Simulation summary

[ωB97M-V/SMD//B3LYP-D4] HF2⁻-induced splitting of Sc(OH)F(H2O)-OSc(OH)2(H2O) (Sc2O3 model cluster) at its Sc–O bond under aqueous conditions, with 3 extra explicit water molecules and 1 M etchant, route where the new group first attaches to the metal (remark: this method missed its lab check; includes the metal's uptake of water; the metal may hold too few waters; forms with a further bridge, which can be much lower, were left out): ΔG(TS4) vs. separated reactants (Sc–O cleavage, 25 °C) = -102.2 kJ/mol, Gibbs free energy change from the separated reactants to the product complex at 25 °C = -131.1 kJ/mol